WCo3 (space group No. 223) (spin polarization neglected) was studied in PBEsol, where its density of states within about 0.2 eV of the Fermi level equals 2.240 states/eV per atom and its energy relative to the ferromagnetic start equals 86.08 meV per Co atom.

Within r2SCAN, Ag5Mn2Sb (space group No. 107) is found to have a density of states within about 0.2 eV of the Fermi level of 0.388 states/eV per atom and a largest spin moment on one atom of 4.399 μB.

Within vdW-DF, MgCd3Se4 (space group No. 12) (under uniaxial strain of +2% in the [100] direction) is found to have a density of states within about 0.2 eV of the Fermi level of 0.067 states/eV per atom.

HfSnPtTe6 (space group No. 156) was studied in HSE06+D3(BJ), where its density of states within about 0.2 eV of the Fermi level equals 0.193 states/eV per atom.

Within rSCAN, Ta3Mo4 (space group No. 160) is found to have a density of states within about 0.2 eV of the Fermi level of 0.504 states/eV per atom.

BaSr2Hg4 (space group No. 71) (-4.5% isotropic strain within the (001) plane) was studied in LAK, where its density of states within about 0.2 eV of the Fermi level equals 0.680 states/eV per atom.

titanium tritelluride (TiTe3) (space group No. 11) (under uniaxial strain of -1.5% in the [100] direction) was studied in optB88-vdW, where its density of states within about 0.2 eV of the Fermi level equals 0.345 states/eV per atom.

TaRuCuPt (space group No. 47) was studied in rSCAN, where its density of states within about 0.2 eV of the Fermi level equals 0.189 states/eV per atom and its mean Fermi velocity equals 5.181 10⁵ m/s.

manganese disulfide (MnS2) (space group No. 164) was studied in vdW-DF-cx, where its density of states within about 0.2 eV of the Fermi level equals 0.510 states/eV per atom, its mean Fermi velocity equals 2.685 10⁵ m/s, its spin polarisation near the Fermi level equals -25.32 % and its largest spin moment on one atom equals 2.803 μB. When MnS2 (Pa-3) is measured, the ordered moment is 5 μB (for Mn, 4.2 K).

Within AM05, bismuth oxytelluride (Bi2O2Te) (space group No. 139) is found to have a density of states within about 0.2 eV of the Fermi level of 0.064 states/eV per atom.

Co2Pt7 (space group No. 162) (same cell size and shape as Rh2Pt7) was studied in LDA (VWN), where its density of states within about 0.2 eV of the Fermi level equals 1.276 states/eV per atom, its spin polarisation near the Fermi level equals -37.79 % and its largest spin moment on one atom equals 2.043 μB.

Within LDA, Sc4PtNi2Ga (space group R-3m) is found to have a density of states within about 0.2 eV of the Fermi level of 0.672 states/eV per atom.

Within LDA, TiFe4Ir (space group F-43m) (spins tetrahedral) is found to have a density of states within about 0.2 eV of the Fermi level of 1.566 states/eV per atom, a largest spin moment on one atom of 1.304 μB and an energy relative to the parallel start of 76.20 meV per Fe atom.

Sn3Ge2 (space group Cm) (+2.4% shear strain between [100] and [010]) was studied in HSE06, where its density of states within about 0.2 eV of the Fermi level equals 0.368 states/eV per atom.

Within PBEsol, molybdenum mononitride (MoN) (space group No. 194) is found to have a density of states within about 0.2 eV of the Fermi level of 0.380 states/eV per atom.

Within r2SCAN, CaFeSn (space group No. 129) is found to have a density of states within about 0.2 eV of the Fermi level of 0.736 states/eV per atom, a spin polarisation near the Fermi level of -43.47 % and a largest spin moment on one atom of 2.898 μB.